Simulation summary

Calculations on Sc4AsN3 (space group Pm-3m, no. 221) with r²SCAN yield a formation enthalpy of -1.56 eV atom⁻¹.
With PBEsol, we obtain for Zn2SiO4 (space group Cmmm) a formation enthalpy of -1.91 eV atom⁻¹. As measured, Zn2SiO4 (willemite, R-3) has a formation enthalpy of -1584 kJ/mol, or -2.345 eV/atom (298 K).
With mBEEF, we obtain for Rb2ZnCdOSe2 (space group Cm) a formation enthalpy of -1.18 eV atom⁻¹.
With HSE06, we obtain for V3SnN (space group Pm-3m, no. 221) a formation enthalpy of -0.54 eV atom⁻¹.
With HSE06, we obtain for LiTi2As3 (space group P-4m2) a formation enthalpy of -0.72 eV atom⁻¹.
With OFR2, we obtain for MgSc3Cu2 (space group P4/mmm, no. 123) a formation enthalpy of -0.20 eV atom⁻¹.
Calculations on SrNiGe (space group P4/nmm) with HSE06 (remark: doubtful: it includes the strain energy of another functional's geometry) yield a formation enthalpy of -0.43 eV atom⁻¹.
With HSE06, we obtain for LaIn2 (space group Imma, no. 74) (remark: doubtful: it includes the strain energy of another functional's geometry) a formation enthalpy of -0.65 eV atom⁻¹.